Computed values

We ran DFT (PBEsol) on AgSb2Y (space group No. 129) and found that its room-temperature resistivity is 18.7 micro-ohm cm. We ran r2SCAN meta-GGA on Cu2LiPt (space group No. 123) and found that its room-temperature resistivity is 4.3 micro-ohm cm. When BaHSn (space group No. 63) is calculated with r2SCAN meta-GGA, the room-temperature resistivity is 65.3 micro-ohm cm. We ran r2SCAN meta-GGA on HfTi2Ru3 (space group P4/mmm) and found that its room-temperature resistivity is 6.2 micro-ohm cm. When PtRuSc2 (space group No. 225) is calculated with DFT (PBEsol), the room-temperature resistivity is 3.6 micro-ohm cm. We ran r2SCAN meta-GGA on Ca7N2Tl3 (space group No. 65) and found that its room-temperature resistivity is 36.5 micro-ohm cm. We ran DFT (PBEsol) on rock-salt yttrium monophosphide (space group No. 225) and found that its room-temperature resistivity is 19.5 micro-ohm cm. When titanium arsenide (space group No. 194) is calculated with DFT (PBEsol), the room-temperature resistivity is 32.2 micro-ohm cm.